Crystal & Symmetry & System & Theory & ¹⁷O isotropic hyperfine coupling constant [MHz] & Axial component of the ¹⁷O hyperfine tensor, (A∥ − A_iso)/2 [MHz] & ¹⁷O quadrupolar coupling constant CQ [MHz] & EFG asymmetry (Vxx − Vyy)/Vzz & Spin density integrated over the atom's Voronoi cell [electrons] & PAW-sphere s spin population of the atom [electrons] \\
\hline
monoclinic HfO2 & P21/c & Ba on Hf's site next to interstitial Cu, charge +1, spin 1, about C1 symmetry, nucleus: O with 2 Hf at 2.01 to 2.05 Å, 1 O at 2.04 Å and 1 Ba at 2.44 Å, 3.82 Å from the atom with the most spin & HSE06 & -32.0 & -37.8 & -6.71 & 0.36 & 0.443 & 0.011 \\